- Mg2AgB2 [R-3m, rhombohedral]: r2SCAN+rVV10 mass per unit volume 4.52 g/cm^3, signed distance to the hull of all other phases (positive above) 62 meV atom⁻¹, atomization energy per atom 4.01 eV per atom, N(EF) 0.29 per eV per atom
- RbK3O [Cmcm, orthorhombic], spin-orbit: if heavy: DFT (r2SCAN) phonon-limited resistivity at 300 K along the most conductive direction (r2SCAN, with any spin-orbit correction) 42.55 μΩ·cm, maximum-to-minimum directional resistivity ratio from r2SCAN with any spin-orbit coupling correction 2.00, phonon-limited resistivity at 77 K from the Ziman formula (r2SCAN, including any spin-orbit correction) 12.77 μΩ·cm, r2SCAN phonon-limited temperature coefficient of resistivity α at 300 K with any correction for spin-orbit coupling 0.343 % per K, Drude relaxation time at 300 K (r2SCAN, with any spin-orbit correction) 26.4 fs, ħω_p (r2SCAN, incl. any SOC correction) 1.82 eV
- AgCu3O2 [I4_132, cubic], temperature: 600, bands: hse06, carriers: electrons, doping: 19: strained cells' levels (r2SCAN, without spin-orbit coupling) electron deformation potential 5.9 eV
- BaPdF4 [I4/mcm, tetragonal]: hybrid DFT (HSE06) calculated min. direct gap 3.79 eV, calculated Eg^SOC 3.76 eV
- WSi [P-6m2, hexagonal]: DFT (r2SCAN) V/N 14.8 Å³/atom
- TiNb2O6 [P321, trigonal]: r2SCAN+DMFT at 600 K with no U on the anions, paramagnetic, from the conductivity under 0.5 eV DMFT plasma energy from the partial conductivity sum rule with a cutoff of 0.5 eV 2.94 eV
- CoGeO3 [C2/c]: r2SCAN+U E_form -1.67 eV per atom
- MnGe3O8 [Immm, orthorhombic]: hybrid DFT (HSE06) calculated min. direct gap 2.50 eV, calculated Eg^SOC 2.50 eV
- GeSiAs2 [R3m]: r2SCAN+D4 E_form -0.06 eV per atom
- TaIr [P4/mmm, tetragonal]: Meep, on r2SCAN photomask dense-line image contrast 93.6 %, mask's best-focus shift between two pitches 6.0 nm
- GaSiTe [R-3m, rhombohedral]: optB86b-vdW mass per unit volume 4.62 g/cm^3, signed distance to the hull of all other phases (positive above) 33 meV atom⁻¹
- CaPt2Be2 [I4/mmm], (105) surface: DFT (LDA) work function φ 3.63 eV